| Formula | Symmetry | System | Theory | Density of states within about 0.4 eV of the Fermi level [states/eV per atom] |
|---|---|---|---|---|
| La3Al11 | C2/m, no. 12 | neutral Al vacancy (10-fold site), supercell of 28 atoms | PBEsol | 0.367 |
| Ta5Ge3 | Fmmm, no. 69 | Ga at the Ge position (9-fold site), site fraction 1/12 | PBE | 0.349 |
| Sc3InAl2Sb6 | P4mm, no. 99 | neutral Al vacancy (site 1 of 2), supercell of 48 atoms | r2SCAN | 0.394 |
| Zr2CS MAX phase | - | N at the C position, site fraction 1/8 | r2SCAN | 0.243 |